Computed values

| compound | symmetry | functional | enthalpy of formation [eV per atom] |
|---|---|---|---|
| Bi₆S₂Te₇ | C2/m, no. 12 | MACE-MPA-0+D3(BJ) (machine-learned potential) | -0.28 |
| Ir₈Ni₃ | C2/m, no. 12 | PET-OMat-S (machine-learned potential) | 0.00 |
| HfSiTi | P4/nmm, no. 129 | HSE06 | -0.40 |
| AlAs₂GaPt₁₀ | I4/mmm, no. 139 | HSE06 | -0.63 |